{"compound": "Al2Ga3N2P3", "space_group": "Cm", "method": "r²SCAN", "⟨dNN⟩ (P site, 4-fold coordination) [angstrom]": 2.325}
{"compound": "O11P2SrTa2", "space_group": "Cm", "method": "HSE", "⟨dNN⟩ (P site, 4-fold coordination) [angstrom]": 1.534}
{"compound": "CaO8P4Sr", "space_group": "Cm", "method": "r2SCAN+D3(BJ)", "⟨dNN⟩ (P site, 4-fold coordination) [angstrom]": 1.851}
{"compound": "GaIn3P2Sb2", "space_group": "Pm", "method": "GGA-PBEsol", "⟨dNN⟩ (P site, 4-fold coordination) [angstrom]": 2.565}
{"compound": "MgO6PV", "space_group": "Cm", "method": "HSE", "⟨dNN⟩ (P site, 4-fold coordination) [angstrom]": 1.614}
{"compound": "AuPSn", "space_group": "C2", "method": "r²SCAN", "⟨dNN⟩ (P site, 4-fold coordination) [angstrom]": 2.412}
{"compound": "CdFO2P", "space_group": "P2_1/m", "method": "HSE06+D3", "⟨dNN⟩ (P site, 4-fold coordination) [angstrom]": 1.794}
{"compound": "gallium(III) phosphate", "space_group": "C2/m", "method": "r²SCAN", "⟨dNN⟩ (P site, 4-fold coordination) [angstrom]": 1.626}
{"compound": "O8PSbSrZr", "space_group": "Cm", "method": "HSE", "⟨dNN⟩ (P site, 4-fold coordination) [angstrom]": 1.542}
{"compound": "K3MgO12P3Zn2", "space_group": "C2", "method": "GGA-PBEsol", "⟨dNN⟩ (P site, 4-fold coordination) [angstrom]": 1.547}
{"compound": "dibarium pyrophosphate", "space_group": "C2/m", "method": "r²SCAN", "⟨dNN⟩ (P site, 4-fold coordination) [angstrom]": 1.541}